DFT results

## orthorhombic Ru3Sc2Si3Ti in Amm2
PBEsol results
room-temperature resistivity: 67 μΩ-cm